Computed values

thallium bismuth zirconium selenide TlBiZr2Se6 (space group R-3) by DFT-r2SCAN -> highest hole effective mass in any crystal direction 9.99 mₑ, VB1–VB2 splitting at the VBM 0.29 eV, smallest separation ΔE_min to the next band for near-edge hole states 0.12 eV, absolute VBM offset between spin channels 0.00 eV
GeSi7C8 (space group Pmm2) by DFT-r2SCAN -> incompressibility 223 GPa
intermetallic LiZrPtIn (space group F-43m), carriers: holes by a model fitted to full electron-phonon transport (PBEsol, on bands fitted to HSE06's, with spin-orbit coupling) (remark: not converged) -> maximum p-type power factor (direction-averaged, from a model fitted to full matrix elements) 42 μW/(cm K²)
Y2TeSe2 (space group Immm), temperature: 300, bands: hse06, doping: 19 by Boltzmann transport at a constant relaxation time (r²SCAN's bands fitted to HSE06's, with spin-orbit coupling) -> S (ne = 10¹⁹ cm⁻³, T = 300 K, constant τ) -245 μV K⁻¹, transport effective mass at an electron density of 10¹⁹ cm⁻³ and 300 K 0.38 mₑ, Nv*K* (n-type, 10¹⁹ cm⁻³, 300 K) 2.2, power factor S²σ at optimal electron doping at room temperature for a relaxation time of 10 fs 14.3 μW/(cm K²), best-axis power factor S²σ at optimal electron doping at room temperature for a relaxation time of 10 fs 15.5 μW/(cm K²), best-to-worst-axis S²σ ratio at room temperature, at the electron concentration that maximises the best-axis S²σ 1.3
sodium indium sulfide NaIn3S5 (space group Pbam) by DFT-r2SCAN -> incompressibility 57 GPa
indium gallium selenide InGaSe2 (space group P-6m2), temperature: 300 by r²SCAN+rVV10 -> κph ∥ c (300 K, BTE, r2SCAN) 0.86 W m⁻¹ K⁻¹
intermetallic LiAg3 (space group I4/mmm) by DFT-r2SCAN -> crystallographic density Dx 8.28 g/cm3, formation energy with respect to competing phases -3 meV/atom, cohesive energy 2.66 eV per atom, N(EF) 0.27 per eV per atom
Pb2AlTaO6 (space group Fm-3m) by DFT-r2SCAN -> crystallographic density Dx 9.88 g/cm3, formation energy with respect to competing phases 45 meV/atom, cohesive energy 5.85 eV per atom
scandium bismuth sulfide Sc2BiS (space group R-3m) by Ziman's formula (on r²SCAN's electron-phonon coupling, with PBEsol's spin-orbit correction) -> phonon-limited temperature coefficient of resistivity α (300 K) 0.367 % per K
intermetallic HfAu4 (space group I4/m) by DFT-PBEsol -> crystallographic density Dx 18.45 g/cm3, N(EF) 0.23 per eV per atom
VF2 (vanadium(II) fluoride) (space group Pmn21) by r²SCAN+U -> E_form -2.97 eV per atom
Ba10Mg2Al2OsTa2W3O30 (space group Immm) by r²SCAN+U -> E_form -3.02 eV per atom
intermetallic TiMo2 (space group I4/mmm) by DFT-r2SCAN -> G 88 GPa, Young's modulus of elasticity 231 GPa
manganese aluminum silicide MnAlSi (space group F222) by r²SCAN+rVV10 -> cell volume per atom 12.2 Å^3/atom
Mg2Sb2Te5 (space group P-3m1), temperature: 900, bands: hse06, carriers: holes, doping: 19 by AMSET without the carriers' screening of phonons (r²SCAN's bands fitted to HSE06's, with spin-orbit coupling) -> Seebeck coefficient calculated with AMSET at 900 K and a hole concentration of 10¹⁹ cm⁻³ 433 μV K⁻¹, maximum p-type power factor at 900 K from AMSET 11.8 μW/(cm K²), (S²σ)_max for hole doping along the highest-PF axis (AMSET, T = 900 K) 16.8 μW/(cm K²), thermoelectric power factor (PF) anisotropy ratio, best/worst axis, with hole doping optimized for the best axis (AMSET, T = 900 K) 9.1, p-type zT_max at 900 K for an assumed κ_lat 0.59
BeP2 (beryllium diphosphide) (space group C2/c) by DFT-HSE06 -> calculated band gap 1.54 eV